Simulation summary

| formula | case | method | remark | reaction barrier measured from the free molecule and the empty glass [eV] |
|---|---|---|---|---|
| amorphous SnO2 | reaction Sn-O + NH3 → Sn-NH2 + H-O of one molecule with one Sn-O bond, at one 2.12 Å bond picked as typical, with the attacked Sn bonded to 6 O, and the leaving O to 4 Sn at angles of 95°, 100° and 117° to the bond | r²SCAN on r²SCAN+rVV10 geometries | barely checked against measurements; a learned potential made the glass; other bonds change too; probably about 0.2 eV too low, to judge by coupled cluster on molecules; the search is unsure in glasses with a metal | 2.96 |